formula & symmetry & system & method & remark & result & experiment \\
\hline
trigonal ordered WS$_{1.5}$Se$_{0.5}$ & #156 & - & rev-vdW-DF2 & - & calculated density 8.202 g/cm³; average nearest-neighbor distance ⟨d$_{NN}$⟩ 2.452 Å; lattice parameter a 3.209 Å; lattice parameter c 12.32 Å; average distance from the W site to its 6 nearest neighbors 2.464 Å & - \\
bcc Fe & Im-3m & - & DFT-PBE & - & lattice parameter a 2.831 Å; calculated density 8.175 g/cm³; average nearest-neighbor distance ⟨d$_{NN}$⟩ 2.452 Å; shortest Fe–neighbor distance in the first coordination shell 2.452 Å; first-shell Fe bond distance (max.) 2.452 Å & a = 2.866 Å (bcc, ferrite phase in carbon steel), density = 7.874 g/cm³ (bcc, 293 K) \\
trigonal ordered Ga$_{0.5}$Al$_{0.5}$Sb & #156 & - & DFT-PBE & - & elastic stiffness constant C$_{33}$ 100.4 GPa; elastic stiffness constant C$_{44}$ 22.48 GPa; ν$_{VRH}$ 0.245; empirical Vickers hardness estimate 4.236 GPa; speed of sound (longitudinal, polycrystalline) 4.231 km/s; shear sound speed (polycrystalline) 2.457 km/s & Ga0.5Al0.5Sb (alloy, F-43m): Knoop hardness = 335 kgf/mm² (polycrystal) \\
monoclinic WNbSi$_{4}$ & #12 & biaxial ε$_{∥}$ = -3%, (001) plane & DFT (r2SCAN) & - & first-shell Si bond distance (max.) 2.718 Å; out-of-plane strain normal to (001) 2.171 % & - \\
tetragonal NbAlO$_{4}$ & #115 & - & AM05 & - & mean atomic volume 9.7 Å3/atom & - \\
ErVO3 & Pm-3m & - & DFT-PBEsol & - & calculated electronic band gap 0.00 eV & - \\
AuInSe2 & P-4m2 & - & DFT-PBEsol & without LO-TO splitting & maximum zone-center phonon frequency (no LO-TO splitting) 191 cm-1 & - \\
orthorhombic ordered W$_{0.75}$Mo$_{0.25}$Se$_{2}$ & #44 & biaxial ε$_{∥}$ = -1.5%, (010) plane & PBE+D3(BJ) & - & first-shell Mo bond distance (max.) 2.524 Å; out-of-plane strain normal to (010) 0.613 % & - \\